First-principles data

| formula | case | functional | remark | result |
|---|---|---|---|---|
| near-interface O interstitial in SiO₂/Si(111) | d = 2.9 Å into a-SiO₂ (interface 1), coordination 1 O + 1 Si for charge 0 and 2 Si for charge -2 | TASK | one site in one model; includes a wider rearrangement of the stack; the same calculation in HSE06 missed its lab check | effective correlation energy U (charge -1) -1.45 eV |
| near-interface V_Al in a pseudomorphic Al₀.₂₅Ga₀.₇₅N/GaN(0001) heterostructure | 3.5 Å inside Al₀.₂₅Ga₀.₇₅N, measured from interface 2 with the N-polar (000-1) face of GaN, bonded to 4 N | hybrid DFT (HSE06) | one site in one model; the defect moves or rebonds away from this site; this method missed its lab check | effective correlation energy U (charge +3) 0.85 eV |
| C on Si's site near the interface of SiO2 on 4H-SiC(1-100) | 0.3 Å into the 4H-SiC from interface 2, at a site bonded to 3 C + 1 O | TASK | one site in one model; the same calculation in HSE06 missed its lab check | effective correlation energy U (charge 0) 2.95 eV; effective correlation energy U (charge -1) 0.29 eV |
| Hf_Si point defect near the HfO₂/Si(001) interface | 2.7 Å into the Si from interface 2, the lower (001) face of Si against HfO2, at a site bonded to 4 Si | HISS | one site in one model; includes a wider rearrangement of the stack; not converged with the cell's size; its depth differs with its charge | effective correlation energy U (charge +1) 0.38 eV |